First-principles data

B at the (10-13)[1-210] symmetric tilt grain boundary in hcp Ru, one solute atom per 0.67 nm² / r2SCAN (remark: this method missed its lab check) / segregation energy at the most stable site, relative to an interstitial site in bulk Ru (negative = favorable segregation) -1.98 eV